First-principles data

When WCu4 (I4/m, #87) is calculated with r²SCAN+rVV10, the V/N is 12 Å³ per atom.